crystal	space group	case	method	remark	result
tetragonal ScTiCu<sub>4</sub>Al<sub>2</sub>	P4/mmm	V<sub>Sc</sub><sup>0</sup>, 32 atoms per supercell, pure elements as reference	rev-vdW-DF2	doubtful: it includes the strain energy of another functional's geometry	E<sub>f</sub> 2.6 eV
rhombohedral Lu<sub>2</sub>C<sub>3</sub>N<sub>6</sub>	R32	Ge<sub>N</sub>, 1 of 18 replaced	r2SCAN+rVV10	-	energy of substitution 4.4 eV